DFT results

ωB97X-D3(BJ) gives the gas-phase protolysis SiH(N(CH3)2)3 + CH3OH → Si(N(CH3)2)3(OCH3) + H2 an entropy change from separated reactants to the transition state on the singlet potential energy surface at 298 K and 1 bar of -184.4 J/(mol K) and a ZPE contribution to ΔH‡ relative to the separated reactants on the singlet surface of -1.8 kJ mol⁻¹. PBEsol on r2SCAN geometries gives scandium diffusing by the vacancy mechanism in CuAl$_{2}$ (space group No. 140) (on Al's site, paired with a vacancy of Al) (remark: not checked against measurements; an upper bound; activation energies built on it missed their lab check) a migration barrier within the (110) plane of 1.69 eV, an E$_{m}$ (3D), upper bound of 2.42 eV and a peak energy of the highest impurity–vacancy exchange step, measured from the most strongly bound impurity–vacancy pair of 1.46 eV. r2SCAN+rVV10 with HSE06 band edges gives Co on Mg's site in MgZnSe2 (space group P-4m2) (an ordered alloy) (remark: less sure for a partly filled d or f shell; the host's gap may be too narrow; this method missed its lab check) a (+1/0) thermodynamic transition level above the valence band edge of 0.27 eV, a (+1/0) thermodynamic transition level below the conduction band edge of 2.67 eV, a (0/−1) thermodynamic transition level above the valence band edge of 2.68 eV and a (0/−1) thermodynamic transition level below the conduction band edge of 0.26 eV. r2SCAN+rVV10//rev-vdW-DF2 gives the reaction H2* → 2 H* on Si-terminated PtSi(011) (axes b < a < c) precovered with 12.7 Pt per nm² (1.58 nm² cell) (remark: the same calculation in rev-vdW-DF2 missed its lab check on clean surfaces' barriers; the layer has a lower arrangement that the search missed; the surface itself rearranges; counts from the reactant's rearranged layer; the layer is metastable; the clean surface was searched harder than the layer; it binds differently on the clean surface) a transition-state destabilisation relative to the clean surface, both energies referenced to the gas (positive = less stable) of -0.58 eV. RPBE gives MeOH adsorbed on Pt(111), with a quarter layer of O in fcc hollows (2×2) (coverage 0.94 per nm², intact) (remark: not checked against measurements) an energy of adsorption, negative when adsorption is favorable of -0.08 eV. r2SCAN meta-GGA predicts that ZrO$_{2}$ (space group No. 14) (baddeleyite structure, axes a < b < c, β = 99°, in shear on (110) along [001], other stresses relaxed) has a Cauchy shear stress at 13.1% shear strain of 9.63 GPa. LAK on r2SCAN geometries predicts that an O atom (bonded to 1 In and 2 Ga; 3.51 Å from the defect) at interstitial H (charge +1; as a hydroxyl; nearest metals Ga at 2.3 Å, Ga at 2.6 Å, Ga at 2.8 Å, Ga at 2.8 Å and Ga at 2.8 Å) in amorphous In-Ga oxide (In:Ga = 1:5) (remark: such values missed their lab check; a learned potential made the glass) has a ¹⁷O NMR quadrupolar coupling parameter C_Q of 5.84 MHz. r2SCAN+rVV10 predicts that zinc blende ZnO with Na on 25% of the cation sites and Al on 25% of the cation sites (stress-free, one quasi-random Zn24Na12Al12O48 cell) has a mean Bader net atomic charge on zinc of 1.27 e, a mean Bader net atomic charge on aluminum of 2.56 e, a mean Bader net atomic charge on sodium of 0.85 e and a mean Bader net atomic charge on oxygen of -1.49 e. r2SCAN meta-GGA predicts that an O atom (bonded to 1 In and 3 Zn; 3.01 Å from the defect) at an O vacancy holding two H (charge +2; as one H on metal and a hydroxyl; the missing O was bonded to 2 In and 2 Zn; nearest metals Zn at 1.9 Å, Zn at 1.9 Å, In at 2.6 Å, In at 2.9 Å and Zn at 3.3 Å) in amorphous ternary oxide containing indium and zinc in a mole ratio of 1 to 5 (remark: such values missed their lab check; a learned potential made the glass) has a ¹⁷O NMR quadrupolar coupling parameter C_Q of -2.90 MHz and an EFG asymmetry parameter η of 0.46. HSE06 hybrid DFT predicts that the Al$_{La}$-V$_{O}$ associate in hexagonal La$_{2}$O$_{3}$ (charge +1, spin 1/2, on the O site with 6 La at a mean 2.73 Å, about Cs symmetry) has a total aluminum spin population of 0.01 electrons, a total lanthanum spin population of 0.70 electrons and a total oxygen spin population of 0.29 electrons. RPBE//rev-vdW-DF2 predicts that the reaction H2* → 2 H* on Ru(10-15) precovered with 1.8 chd per nm² (1.69 nm² cell, chd: 1,3-cyclohexadiene) (remark: the clean surface's cell may differ in width) has a transition-state destabilisation relative to the clean surface, both energies referenced to the gas (positive = less stable) of -0.05 eV. PBE0-D3(BJ) on r2SCAN+rVV10 geometries gives the reaction Sr-O + NH3 → Sr-NH2 + H-O of one molecule with one Sr-O bond in glassy SrTiO$_{3}$ (at the bond with the lowest transition state found) (remark: barely checked against measurements; a learned potential made the glass; probably about 0.2 eV too low, to judge by coupled cluster on molecules; the search is unsure in glasses with a metal; the attacked bond doesn't fully break) a barrier height from the molecule's lowest-energy configuration adjacent to the bond of 0.53 eV. LAK on r2SCAN+rVV10 geometries gives W-site-doped 2H-WS$_{2}$ (P63/mmc) with an atomic ratio Hf/(W + Hf) of 4.17% (7.7×10²⁰ cm⁻³) (bulk layered crystal, periodic array of neutral dopants, at the undoped r2SCAN+rVV10 lattice, no spin-orbit coupling) (remark: not checked against measurements; its carriers just fill a band of the ordered array, and might be free in a random alloy) an energy shift on doping of the lowest component of the split conduction band minimum of -0.026 eV, a Bloch spectral weight of the lowest-lying level of the split CB edge of 20 %, a doping-induced shift of the second-lowest level of the split conduction band edge of 0.031 eV, a fraction of conduction-band-edge spectral weight in the second lowest of the split levels of 34 %, a ΔE on doping (3rd-lowest sublevel of the split CB edge) of 0.103 eV and a third-lowest split CB-edge level spectral weight of 40 %. r2SCAN meta-GGA predicts that an O atom (bonded to 1 In, 1 Ga and 2 Zn; 2.62 Å from the defect) at an O vacancy holding two H (charge 0; as two H on metals; the missing O was bonded to 2 Ga and 2 Zn; nearest metals Zn at 1.9 Å, Ga at 2.0 Å, Ga at 2.1 Å, Zn at 2.4 Å and Zn at 3.4 Å) in amorphous InGaZnO_x (In/Ga/Zn molar ratio 1/3/2) (remark: such values missed their lab check; a learned potential made the glass) has a ¹⁷O NMR quadrupolar coupling parameter C_Q of -2.75 MHz and an EFG asymmetry parameter η of 0.40. r2SCAN meta-GGA gives Cr on Ta's site in Ta (space group Im-3m) a Cr Bader charge of -0.22 e, a μ(Cr) of 0 Bohr magnetons, a V$_{rel}$ of -6.2 Å^3 and a shortest chromium-tantalum distance of 2.76 Å. r2SCAN+rVV10 predicts that the reaction Si-CH3 + H2S → Si-SH + CH4 of one molecule with one Si-CH3 bond in porous organosilicate glass (SiCOH) with two methyl groups to three Si (modelled as Si27C18O45H54) (at one 1.84 Å bond picked as typical, with the attacked Si bonded to O at 1.62, O at 1.62, O at 1.64 and C at 1.84 Å, and the leaving C to H at 1.09, H at 1.09, H at 1.10 and Si at 1.84 Å at angles of 111°, 111° and 111° to the bond, with the molecule beside it, before it reacts) (remark: the glass is a bond-switching model) has a Bader charge on Si at the site of attack of 3.15 e, a Bader charge of the leaving carbon of -0.77 e, a Bader charge of the sulfur from the molecule of 0.03 e and a Bader charge of the transferred hydrogen of -0.01 e. r2SCAN meta-GGA predicts that an O atom (bonded to 1 Ga and 3 Zn at 1.88 to 2.08 Å) (the lower in coupling of 2 such) in amorphous Ga-Zn oxide (Ga:Zn = 1:5) (defect-free, quenched sample 5) (remark: such values missed their lab check; a learned potential made the glass) has a ¹⁷O NMR quadrupolar coupling parameter C_Q of -2.40 MHz and an EFG asymmetry parameter η of 0.27. HISS gives the F$_{O}$-H$_{i}$ associate in α-Al$_{2}$O$_{3}$ (net spin 1 μB at charge +1 and 0 μB at charge 0) (remark: one charge is never the lowest (negative U); such values missed their lab check) a vertical emission energy for radiative capture of an electron by the defect in charge state +1 of 1.91 eV, a vertical optical transition energy for electron ionization at q = 0 of 8.09 eV, a vertical emission energy for recombination of a valence band hole with the defect in charge state 0 of 1.35 eV and a vertical valence-band-to-defect transition energy, initial charge +1 of 7.53 eV. r2SCAN+rVV10 predicts that a surface Ga atom (bonded to 5 O; 1.7 Å below the adsorbate-free surface's top heavy atom) beside the adsorbed product of the step TiCl4 → TiCl3* + Cl* on bare β-Ga$_{2}$O$_{3}$ (010) surface (coverage 0.73 per nm²) (remark: the surface is metastable, as it has a lower form; the product may have lower forms) has a min. Ga-O bond distance of 1.84 Å and a maximum Ga–O bond length of 2.06 Å. r2SCAN+rVV10 predicts that the etch step *Al + *NH2 + HF(g) → *Al-F + NH3(g) (HF turning NH2 into NH3; once the site has reacted with 1 HF) on (10-10) face of AlN with one F adsorbed on each topmost Al site and one H on each topmost N site (0.93 nm² cell) has a Al-F distance in the product between the atoms that were meant to bond of 2.68 Å. HSE06 on r2SCAN+rVV10 geometries gives cubic rocksalt (B1) AlN with boron and yttrium substituting 8.33% and 8.33% of the cations, respectively (stress-free, one quasi-random Al40B4Y4N48 cell) (remark: not checked against measurements) a ΔE$_{v}$ relative to wurtzite (anion alignment) of 0.48 eV and a shift of the conduction band minimum from its wurtzite-phase value, referenced to the anions of -0.14 eV. r2SCAN on r2SCAN+rVV10 geometries gives a C atom (bonded to H and 2 C) of intact adsorbed acetylacetone (enol) on bare zinc-blende ZnS(110) (coverage 0.82 per nm²) (remark: less sure, as electrons probably drifted into a level that the hole pulls down) a q$_{Bader}$(C) with the core hole (hole charge included) of -1.28 e and an adsorbate Bader electron gain in the core-hole state (overstates charge transfer) of 0.19. r2SCAN meta-GGA gives CoAl (space group No. 221) (in uniaxial strain normal to (110), lateral lattice held) a longitudinal stiffness coefficient in the linear elastic regime of 402 GPa. r2SCAN+rVV10 gives the band of the rock of CH3 bonded to N (the 3rd highest in wavenumber of 3 such; 4 modes per cell) at the reacting site after the step O-SiMe3* + ZrCp(NMe2)3 → O-Zr(C5H5)(NMe2)2* + SiMe3(NMe2) (earlier: SiMe3(NMe2) binds at O-H and loses NMe2 as HNMe2) on SiO$_{2}$(101) (α-cristobalite, 4.9 single silanols/nm²) (1.6 nm² cell) (remark: such values missed their lab check in r2SCAN+rVV10; the product may have lower forms) a harmonic freq. (intensity-weighted avg.) of 1083 1/cm and a harmonic wavenumber with deuterium substituted for hydrogen of 827 1/cm. DD-r2SCAN predicts that a N$_{i}$ center in ordered Hf$_{0.5}$Zr$_{0.5}$O$_{2}$ (space group No. 7) (net spin 0 μB at charge +3 and 1 μB at charge +2, in a metastable form at charge +3) (remark: such values missed their lab check) has a vertical emission energy for radiative capture of an electron by the defect in charge state +3 of 3.54 eV. HSE06 on r2SCAN geometries predicts that gallium on the silicon sublattice at the Si-core Lomer dislocation in SiC (space group No. 216) (Burgers vector 1/2⟨110⟩, line along ⟨110⟩, glide plane (001), core structure: 5/7 ring, one defect per 12.3 Å of line) (remark: the same calculation in r2SCAN missed its lab check in Si; the crystal between the cell's cores is strongly sheared) has a binding energy to the dislocation (positive = attractive) at a Fermi level 0.34 eV above the VBM of 0.92 eV and a binding energy to the dislocation (positive = attractive) at a Fermi level 2.18 eV above the VBM of 0.79 eV. r2SCAN on r2SCAN+rVV10 geometries gives a surface Ir atom (bonded to 9 Ir, and to W of the adsorbate; 0.3 Å above the adsorbate-free surface's top heavy atom) beside intact adsorbed WCl6 on bare Ir(111) (coverage 0.98 per nm²) (remark: at best metastable, as a reacted form is lower) an Ir Bader charge (ground state) of -0.28 e and a q$_{Bader}$(Ir) with the core hole (hole charge included) of -0.41 e. r2SCAN-D4//ωB97X-D3(BJ) predicts that gaseous MnCp(CO)2(NCMe)⁺ (doublet, cation of: (acetonitrile)dicarbonyl(cyclopentadienyl)manganese) has an electronic energy of the sextet relative to the doublet of 1.58 eV. rev-vdW-DF2 gives IrCl adsorbed on the I-precovered (4.9 nm⁻²), Al/Ir-terminated IrAl(110) surface (1.02 nm² cell) an adsorbate net charge from Bader charge analysis of -1.24 e, a ΔΦ$_{ads}$ of 0.09 eV and a highest-frequency harmonic mode of the adsorbate of 303 1/cm. rev-vdW-DF2 gives H$_{2}$O adsorbed on the Rh(211) surface with 1.7 preadsorbed acetylacetonate ligands per nm² (1.78 nm² cell, acac: acetylacetonate) an adsorbate net charge from Bader charge analysis of 0.07 e, a ΔΦ$_{ads}$ of -0.17 eV and a highest-frequency harmonic mode of the adsorbate of 3685 1/cm. r2SCAN meta-GGA predicts that an O atom (bonded to 3 Ga; 2.73 Å from the defect) at an O vacancy (charge +2; the missing O was bonded to 1 In and 2 Ga; nearest metals Ga at 2.0 Å, In at 2.0 Å, Ga at 3.0 Å, Ga at 3.1 Å and Ga at 3.5 Å) in amorphous InGaZnO_x (In/Ga/Zn molar ratio 2/3/1) (remark: not checked against measurements; a learned potential made the glass; without the cell's charged background, about 0.2 eV higher per unit of positive charge; with the core hole its sign may differ) has an initial-state contribution to the O 1s binding energy shift from the average over O atoms in the defect-free film of 0.43 eV and an initial-state O 1s core-level binding energy shift relative to the same atom in the defect-free structure of -0.02 eV. r2SCAN meta-GGA gives a Mn$_{B}$ center in zinc-blende BP (space group No. 216) a Bader charge on Mn for defect charge state q = 0 of 0.51 e and a Bader charge on Mn for defect charge state q = -1 of 0.45 e.